Calculated properties

Formula, Symmetry, Method, Result
trigonal LaSiBO₅, P3₁21, r2SCAN meta-GGA, electron effective mass for density of states calculations 43 m0; Nc at room temperature 7e+21 per cm³; ΔE to next CB 0.00 eV; effective mass of holes 1.5 m0; density-of-states mass md* for holes 2.9 m0; effective valence band density of states (300 K) 1.2e+20 per cm³
orthorhombic Ca₄AuSnN₂, Amm2, r2SCAN meta-GGA, Au 5d electron count per atom (filled states) 9.8; occupied Au 5d band center relative to the Fermi level -4.54 eV; Sn 5s electron count per atom (filled states) 1.7; occupied Sn 5s band center relative to the Fermi level -7.23 eV; Sn 5p electron count per atom (filled states) 3.4; occupied Sn 5p band center relative to the Fermi level -2.17 eV